Simulation summary

At the r²SCAN level, LaNiZn2Ga in P4/mmm shows a minimum Ni–Ga interatomic distance of 2.27 Å, a minimum Ni–Zn interatomic distance of 2.30 Å and a minimum La–Zn interatomic distance of 3.23 Å.
According to r²SCAN, Pd6Ag5Zn in Cmmm has a Pd 4d projected DOS at the Fermi level (states/eV per Pd atom) of 0.44, an Ag 4d projected DOS at the Fermi level (states/eV per Ag atom) of 0.068 and a Zn 3d projected DOS at the Fermi level (states/eV per Zn atom) of 0.006.